Crystal  Symmetry  Functional  Result
Ba3Bi2O8  R-3m  r²SCAN shifted to the HSE06 gap  RI (long-wavelength limit) 2.00; high-frequency relative permittivity 4.00; index of refraction n for 589 nm light 2.09; zero-frequency electronic birefringence Δn(0) 0.038; optical anisotropy Δn (589 nm) 0.042; constringence 12
double perovskite barium manganese tungstate  -  r²SCAN+U  separation of the two highest valence bands in the VBM spin channel 0.00 eV
AlLiSeS  Cc  DFT-HSE06  theoretical smallest valence-to-conduction band separation at the same k-point 4.17 eV; bandgap calculated with spin–orbit coupling (SOC) 4.15 eV
Pd4Cu3Al2  P-3m1  DFT-r2SCAN  real part of the dielectric function at 633 nm -10; dielectric loss factor ε″ at 633 nm wavelength 11
Bi₃Se₃S  P2₁/m  r²SCAN+rVV10  occupation n_6s per Bi atom 2.0; normalized first moment of the occupied Bi 6s projected density of states about EF -11.38 eV; occupation n_6p per Bi atom 2.4; occupation n_4p per Se atom 4.5; normalized first moment of the occupied Se 4p projected density of states about EF -3.31 eV; occupation n_3p per S atom 4.6
PtSrSeO₆  P312  DFT-r2SCAN  ⟨V_Bader⟩(Sr) 17.6 Å³; ⟨V_Bader⟩(Pt) 12.9 Å³; ⟨V_Bader⟩(Se) 6.5 Å³; ⟨V_Bader⟩(O) 13.8 Å³
tetraphosphorus hexasulfide (P₄S₆)  P2₁/m  r²SCAN+rVV10  ⟨V_Bader⟩(P) 15.2 Å³; ⟨V_Bader⟩(S) 29.1 Å³
CAS2 (CaAl₂Si₂O₈)  P-3c1  DFT-r2SCAN  electron DOS mass mde 0.47 m0; NC (300 K) 8.2e+18 cm⁻³; ΔE to next CB 0.57 eV; hole eff. mass 3.0 m0; hole DOS effective mass 5.1 m0; NV (300 K) 2.9e+20 cm⁻³
K3PaSe4  Cmmm  r²SCAN+rVV10  average K Bader charge 0.80 e; average Pa Bader charge 2.18 e; average Se Bader charge -1.14 e
Mg₂LaLiGe₂  P-3m1  DFT-r2SCAN  plasma frequency ωp 1.13 eV; √⟨v_F²⟩ 4.12 ×10⁵ m/s; bulk resistivity × electron mean free path 164 ×10⁻¹⁶ Ω m²; lowest Drude plasma frequency 1.00 eV; largest principal plasma frequency 1.36 eV; figure of merit ρλ along the optimal transport axis 120 ×10⁻¹⁶ Ω m²
Na₃Rb₂IO₆  C2/m  DFT-r2SCAN  energy above the hull (EAH) 22 meV atom⁻¹; cohesive energy per atom 3.29 eV/atom; theoretical density 4.25 g/cm³; formation energy with SOC -1.366 eV/atom
FeNaRbBr₄  P2₁  r²SCAN+U+rVV10  energy above the hull (EAH) 50 meV atom⁻¹; theoretical density 3.66 g/cm³